First-principles data

Q: What does r²SCAN give for Hf$_{2}$SiAs$_{3}$ in P$\bar{4}$m2?
A: The energy of formation is -0.8 eV per atom.

Task: estimate the r²SCAN result for beryllium tungsten nitride (BeWN$_{2}$) in Pnnm.
Answer: bulk modulus 279 GPa

Q: What does r²SCAN give for the (001) surface of Ru2Al2Si in I4/mmm?
A: The work function is 2.9 eV.

Task: estimate the band alignment (HSE06, as a correction to r2SCAN) result for the (102) surface of ScGaO3 in Pnma (against: SiC) (remark: about 0.6 eV more on a face of like energy).
Answer: barrier for electrons from cubic SiC by HSE06 2.04 eV